Calculated properties

Compound  Space group  Case  Method  Remark  Result
adsorbate-free W(110)  -  C atom (in C2H6Al; bonded to 3 H and Al) of reacted AlMe2Cl (split into C2H6Al (on W) and Cl (on W)), areal coverage of 0.88 per square nanometer  r2SCAN ΔSCF on r2SCAN+rVV10 geometries  its lab check passed, but had no case like this; other products may be lower  core-level C 1s binding energy (from the Fermi level, calibrated to one measured line) 283.20 eV
InGaZnO$_{4}$ in the amorphous phase  -  O atom (of a hydroxyl; neighbours Zn at 1.95 Å (which has 4 O), In at 2.11 Å (6 O), In at 2.41 Å (6 O); H at 0.979 Å; 0.98 Å from the defect) at interstitial H (charge +1; as a hydroxyl; nearest metals Zn at 2.3 Å, Zn at 2.5 Å, In at 2.5 Å, In at 2.6 Å and In at 2.8 Å)  LAK with a full core hole on r2SCAN geometries  such values missed their lab check; a learned potential made the glass  shift of the onset of the O K-edge absorption (relative to the same atom without the defect) 2.04 eV; shift of the centroid of the O K-edge absorption (relative to the same atom without the defect) 1.00 eV
model SiOCH: methylated a-SiO$_{2}$, 2.8 Si-CH$_{3}$ nm⁻², 1.4 OH nm⁻²  -  reaction O-[C5H10F3Si]* + Ru(EtCp)2 → O-Ru(EtCp)* + [C5H10F3Si]EtCp (Ru(EtCp)2 = bis(ethylcyclopentadienyl)ruthenium) at a full inhibitor layer of (dimethylamino)dimethyl(3,3,3-trifluoropropyl)silane (bound by SiMe2(C2H4CF3)(NMe2) + H* → SiC5H10F3* + C2H7N; 0.7 per nm²), 1.45 nm² surface unit cell, gas-phase pressure of 10 Pa  transition-state theory on rev-vdW-DF2//r2SCAN+rVV10  not checked against measurements; a higher saddle may lie on the way; from a constrained structure, not a true saddle; one patch of a glass that a learned potential made; the slab may have a lower form; with estimated vibrations  log10 of the net rate per site in s⁻¹, ignoring competing reactions (150 °C) -36.7; log10 of the net rate per site in s⁻¹, ignoring competing reactions (250 °C) -28.9; log10 of the net rate per site in s⁻¹, ignoring competing reactions (350 °C) -23.7
absorbed moisture (a single H2O, molecular or as two -OH groups) in amorphous indium-gallium-zinc oxide with a metal atom ratio of 1:1:2  -  at a site beside a void where it rests at charge 0 as two hydroxyls, with O bonded to Ga at 1.89 Å, Zn at 2.05 Å, and O bonded to Ga at 1.91 Å, In at 2.11 Å, Fermi level at the conduction band minimum, against water vapour  HISS  a learned potential made the glass; not checked against measurements, and a related check on crystals missed; without dispersion; one site in one model  formation energy (charge 0) -1.36 eV
proton dissociation step [MoCl(H$_{2}$O)$_{5}$]^2+ <=> [MoCl(OH)(H$_{2}$O)$_{4}$]^+ + H^+ in water  -  -  LC-ωPBE-D3(BJ)/SMD//B3LYP-D4 with no outer waters and a literature proton hydration energy  the same calculation in ωB97M-V/SMD missed its lab check; the method's mean absolute error on like measurements is 4.1 log units  pKa at 25 °C 2.1
dissociative electron capture by gaseous YCl$_{3}$(AsH$_{3}$) to give YCl$_{2}$(AsH$_{3}$) + Cl⁻  -  -  B2GP-PLYP-D3(BJ)//ωB97X-D3(BJ)  not checked against measurements  thermochemical threshold energy at 0 K 2.23 eV
Pca2_1 Hf$_{0.5}$Zr$_{0.5}$O$_{2}$ (001) slab in vacuum (6 cation layers)  -  polarization along c, alternating Hf and Zr planes, 1 Cl⁻ adsorbed on the positive surface and as many H⁺ on the negative surface per 26 Å² cell  one-shot HSE06 on r2SCAN+rVV10 orbitals and geometries  this method missed its lab check; sensitive to the arrangement of H; the k-mesh can miss a band edge  ionisation energy (from the bulk band edge, polarization's positive face) 7.95 eV; ionisation energy (from the bulk band edge, polarization's negative face) 7.53 eV
diamond cubic Si  -  Pt$_{Si}$–C$_{i}$ pair, charge -1, spin 1/2, about Cs symmetry, nucleus: Pt with 5 Si at 2.35 to 2.51 Å, part of the defect, 3.47 Å from the atom with the most spin  PBEsol on HSE06 geometries  transition-metal guests' couplings missed their lab check; another electronic state than HSE06's  isotropic ¹⁹⁵Pt hyperfine coupling a 310 MHz; axial ¹⁹⁵Pt hyperfine coupling b (A∥ = a + 2b) -56.0 MHz
monoclinic ZrO$_{2}$  P2$_{1}$/c, monoclinic  migration of the Ga interstitial, path: the lowest for long-range travel along one line, charge +1  GGA-PBEsol  a rival form or path lies close; not checked against measurements  migration volume (positive if pressure raises the barrier) 9.9 Å³; slope of the migration barrier with tensile biaxial strain in the (001) plane 11 meV/%; slope of the migration barrier with tensile strain under uniaxial stress along [100] 47 meV/%
OH adsorbed on Ni-terminated δ-Ni2Si(100) (axes b < a < c)  -  -  rev-vdW-DF2  -  shortest bond from adsorbate O to surface Si 1.76 Å; shortest bond from adsorbate O to surface Ni 2.06 Å; O-H bond length within the adsorbate 0.98 Å
interfacial oxygen interstitial in coincidence-matched CoSi$_{2}$(111)/Ru(0001) with the CoSi$_{2}$ slab terminated by Si  -  interfacial solute density of one atom per 0.86 nm², 7:13 surface cells in coincidence at 5.2°, ruthenium layer strained by 2% and 2%  RPBE  the same calculation in r2SCAN missed its lab check; an idealized interface, with no sites tried inside the Ru; the conductor would break within itself first  Rice-Wang change in the work of separation per solute atom (negative if embrittling) (solute on the CoSi2 fracture surface) -0.87 eV
I substituting for one Rh atom at a depth of 0.2 Å in Al/Rh-terminated RhAl(110)  -  I moves off-site on relaxation  r2SCAN+rVV10 on rescaled rev-vdW-DF2 geometries  the same calculation in rev-vdW-DF2 missed its lab check on pure metals  substitution energy (I taken from gaseous HI minus ½ H2, Rh returned to solid Rh) -0.25 eV; segregation energy (from the like site 4.3 Å deep, negative if this site is favored) -7.94 eV
third transition state in the aqueous cleavage of the Si-Si bond of Si(SiH3)(NH2)(OH)-SiH3 (a cluster model of silicon with nitrogen) by OH⁻  -  3 further explicit waters, etchant at 1 mol/L, associative path; at this point: H transfer  B3LYP-D4/C-PCM  -  Si-Si distance (bond to the leaving group) 4.112 Å; magnitude of the imaginary frequency 1101 cm-1
polar Pca2_1 HfO$_{2}$(001) slab between two RhAl(110) electrodes held at the same potential  -  8 cation layers thick, CsCl-type RhAl strained to match the film, abrupt interfaces, single domain, polarization referenced to cubic fluorite  TASK on r2SCAN+rVV10 geometries  the same calculation in r2SCAN+rVV10 missed its lab check; includes any change in the interface's bonding  change in the electron barrier on polarization switching (pointing away from the electrode minus toward it) -0.43 eV
Si0.5Ge0.5(100)-(2×1), with one Cl on each dimer atom  -  etch step (*Ge)(*Si)SiCl2 + HCl(g) → (*Ge)SiCl3 + *SiH (HCl breaking the Si-Si back bond; once the site has reacted with 1 Cl2), 1.22 nm² cell  r2SCAN+rVV10  includes the strain of a crowded layer; one random arrangement of the alloy  length of the new Si-Cl bond in the product 2.03 Å; length of the new Si-H bond in the product 1.48 Å
Nb$_{4}$CoP  P4/mcc, tetragonal  after r2SCAN structural relaxation  r2SCAN + Boltzmann transport with a constant mean free path  not checked against measurements  transverse orbital magnetoresistance Δρ/ρ (averaged over three axes, with field times mean free path at 100 T nm) 4.4 %; transverse orbital magnetoresistance Δρ/ρ (averaged over three axes, with field times mean free path at 1000 T nm) 100 %; longitudinal orbital magnetoresistance Δρ/ρ (averaged over three axes, with field times mean free path at 100 T nm) 1.9 %; longitudinal orbital magnetoresistance Δρ/ρ (averaged over three axes, with field times mean free path at 1000 T nm) 24 %